We ran r2SCAN meta-GGA on a slab cut parallel to the (100) plane of SiTaTi (around 11 Å in thickness, indices relative to the ordered structure's axes, outermost Ti exchanged for Hf) and found that its electronic DOS in a window of about ±0.2 eV centered on the Fermi energy is 0.738 states/eV per atom.

When the (010) surface of MoIr5 (C2/m) (7.7 Å film) is calculated with r²SCAN+D3(BJ)-ATM, the electronic DOS in a window of about ±0.2 eV centered on the Fermi energy is 1.029 states/eV per atom.

We ran DFT (PBEsol) on the (010) face of CrIr5 (Cmmm, orthorhombic) (17.0 Å slab) and found that its electronic DOS in a window of about ±0.2 eV centered on the Fermi energy is 0.967 states/eV per atom, its electron spin polarization in an energy window around EF is 17.85 % and its largest atomic spin magnetic moment is 1.100 μ_B.

When the (110) surface of Sc4AgCu (P4/mmm) (4.6 Å film) is calculated with r²SCAN+D3(BJ), the electronic DOS in a window of about ±0.2 eV centered on the Fermi energy is 0.932 states/eV per atom and the largest atomic spin magnetic moment is 0.016 μ_B.